CoB in #62
functional: revPBE
computed energy band gap: 0.00 eV
experimental value: band gap 0 eV (a metal, no gap)